Q: What does r2SCAN+rVV10 give for wurtzite MgTe (type: NiAs)?
A: The relative energy of the NiAs-type form is 23 meV per atom.